trigonal Nb4V2Mo3 (P-3m1) by PBEsol -> lowest optical phonon at the zone centre (negative if imaginary) 117.3 cm⁻¹
Fe2Ir5Ni2, slab cut parallel to the (001) plane, about 11 Å thick (on the ordered crystal's own axes), with Ru for the outermost Fe by HSE06 (remark: doubtful) -> work function 5.18 eV
orthorhombic TiBi2(100) surface (Fddd), 4.3 Å film by HSE06 (remark: doubtful: it includes the strain energy of another functional's geometry) -> surface energy 0.77 J/m2
hexagonal Zr4AuSnC2 (P-6m2), Zn_{Au}, 1 in 4 by PET-OMat-S (machine-learned potential) -> substitution energy 0.45 eV
Rb2KAg3Sb2 (R-3m), neutral antisite Rb on the K sublattice, 32-site supercell, all Δμ = 0 relative to the elemental phases by LAK (remark: doubtful: it includes the strain energy of another functional's geometry) -> defect formation energy -0.12 eV
tetragonal Hf5C4N (I4/m) by optPBE-vdW -> density of states within about 0.2 eV of the Fermi level 0.152 states/eV per atom
monoclinic Ti2Cr2C3 (C2/m) by PBEsol (remark: without LO-TO splitting) -> top optical phonon 772 cm-1
rhombohedral CsReCl6 (R-3) by PET-OMat-S (machine-learned potential) -> volume 31.8 Å³/atom
tetragonal Nb3VIr4 (I4/mmm) by BEEF-vdW -> density of states within about 0.4 eV of the Fermi level 0.935 states/eV per atom
monoclinic Li3Al2GaS6 (Cm) by r2SCAN -> shear modulus (Hill average) 19.67 GPa, Young's modulus (Hill average) 53.51 GPa, highest zone-centre vibration of the computed cell 482.4 cm⁻¹, Poisson's ratio (Hill average) 0.360, longitudinal speed of sound in a polycrystal 5.825 km/s, transverse speed of sound in a polycrystal 2.722 km/s
UAsTe (P4/nmm), (100) surface, 6.1 Å film by r2SCAN (remark: doubtful: the cell isn't fully relaxed) -> work function 4.25 eV
Mg2LaAu4Zn (R-3m), (10-10) surface, 6.5 Å film by HSE06 -> density of states within about 0.2 eV of the Fermi level 0.310 states/eV per atom